{"formula": "V_O with added H near the a-Al2O3/a-InGa3Zn2O8 interface", "case": "0.8 Å into the a-InGa3Zn2O8 from interface 2", "xc": "TASK", "remark": "one site in one model; a metastable level in HSE06; the glass itself may hold the carrier; the passivant doesn't stay bonded at the defect; includes a wider rearrangement of the stack; the same calculation in HSE06 missed its lab check", "+2/+1 CTL referenced to the VBM of amorphous InGa3Zn2O8 [eV]": 0.58}
{"formula": "an O vacancy with added N near the interface of amorphous HfO2 on amorphous InGa3Zn2O8", "case": "0.2 Å into the amorphous HfO2 from interface 1", "xc": "r2SCAN", "remark": "one site in one model; the glass itself may hold the carrier; the passivant doesn't stay bonded at the defect; includes a wider rearrangement of the stack; the same calculation in HSE06 missed its lab check", "+4/+3 CTL referenced to the VBM of amorphous InGa3Zn2O8 [eV]": 1.08}